Calculated properties

1. Au3PdHf2 (P4mm), Zr replacing Hf (next to 9 Au and 1 Pd), 1 in 8: HSE06 D(E) averaged from about 0.4 eV below to about 0.4 eV above EF 0.212 states/eV per atom
2. HgCN2 (P21/c), Cu replacing Hg, 1 in 8: r2SCAN+rVV10 a 5.448 Å, b 6.931 Å, c lattice constant 6.674 Å, ΔV_atom/V_atom -3.253 %